Computed values

Task: estimate the r2SCAN with HSE06 band edges result for interstitial silver in BN (F-43m) (remark: a lower state may be missing; the guest may have taken a host atom's site; a further charge may be stable).
Answer: q_min (lowest stable charge state) -1 e

Q: What does DD-RSH-CAM give for Ir on Al's site in GaAlSb2 (P-4m2) (an ordered alloy) (remark: a charge may not be stable)?
A: The q_min (lowest stable charge state) is -2 e.

Task: estimate the HSE06 result for interstitial chromium in Ge4SeS3 (P-1) (alloy with ordered site occupancies) (remark: a lower state may be missing; this method missed its lab check).
Answer: q_min (lowest stable charge state) -1 e

Q: What does r2SCAN with HSE06 band edges give for cobalt substituting for lithium in ferroelectric LiTaO3 (R3c) (remark: a further charge may be stable; this method missed its lab check)?
A: The q_min (lowest stable charge state) is 0.00 e.